Crystal	Space group	Case	Theory	Result
cubic MnPd2Pb	Fm-3m	-1.2% biaxial strain in the (001) plane	DFT (r2SCAN)	lowest optical phonon at the zone centre (negative if imaginary) 84.41 cm⁻¹
rhombohedral B3Al2P2Sb3	R3m	-	hybrid DFT (HSE06)	lowest optical phonon at the zone centre (negative if imaginary) 64.44 cm⁻¹
rhombohedral ordered PbS0.6Se0.4	R-3m	-	optB88-vdW	lowest optical phonon at the zone centre (negative if imaginary) 24.09 cm⁻¹
tetragonal Ag2ZnSiSe4	I-4	-	DFT (r2SCAN)	lowest optical phonon at the zone centre (negative if imaginary) 21.56 cm⁻¹; mean lattice thermal conductivity at 300 K 0.637 W/(m K); lattice thermal conductivity across the c axis at 300 K 0.672 W/(m K); lattice thermal conductivity along the c axis at 300 K 0.568 W/(m K); mean lattice thermal conductivity at 300 K with a single isotope of each element 0.641 W/(m K)
Ta5Pt	Cmmm	-	PET-OMat-S (machine-learned potential)	lowest optical phonon at the zone centre (negative if imaginary) 88.23 cm⁻¹
tetragonal BaO2	I4/mmm	-	DFT (r2SCAN)	lowest optical phonon at the zone centre (negative if imaginary) 169.1 cm⁻¹
RbKAuP	P21/m	-	PET-OMAD-S (machine-learned potential)	lowest optical phonon at the zone centre (negative if imaginary) 42.30 cm⁻¹
triclinic ordered LuI0.5Cl0.5Br2	P1	on the lattice of In2IClBr4	r2SCAN+D3(BJ)	lowest optical phonon at the zone centre (negative if imaginary) 46.07 cm⁻¹
tetragonal RbCsSe	P4/nmm	-	DFT (PBEsol)	lowest optical phonon at the zone centre (negative if imaginary) 14.40 cm⁻¹; mean electronic relative permittivity 4.099; long-wavelength refractive index (mean over directions) 2.025
rhombohedral SrNiAuCd	R3m	-	SevenNet-l3i5 (machine-learned potential)	lowest optical phonon at the zone centre (negative if imaginary) 70.74 cm⁻¹
tetragonal ordered Mg0.2Zn0.8S0.2Se0.8	I-4m2	-	DFT (PBEsol)	lowest optical phonon at the zone centre (negative if imaginary) 46.36 cm⁻¹
rhombohedral Ta4W	R-3m	-	rev-vdW-DF2	lowest optical phonon at the zone centre (negative if imaginary) 127.7 cm⁻¹
tetragonal Pd2Cu2InSn	I4mm	-	DFT (PBEsol)	lowest optical phonon at the zone centre (negative if imaginary) 74.94 cm⁻¹
rhombohedral Ca2Rh3Cu	R-3m	-	DFT (PBEsol)	lowest optical phonon at the zone centre (negative if imaginary) 100.3 cm⁻¹
hexagonal dinickel boride	P63/mmc	-	DFT (r2SCAN)	lowest optical phonon at the zone centre (negative if imaginary) 79.45 cm⁻¹
trigonal scandium oxysulphide	P-3m1	-	DFT (PBEsol)	lowest optical phonon at the zone centre (negative if imaginary) 193.7 cm⁻¹; mean electronic relative permittivity 6.483; mean lattice thermal conductivity at 300 K 15.77 W/(m K); lattice thermal conductivity across the c axis at 300 K 17.60 W/(m K); lattice thermal conductivity along the c axis at 300 K 12.11 W/(m K); mean lattice thermal conductivity at 300 K with a single isotope of each element 15.92 W/(m K)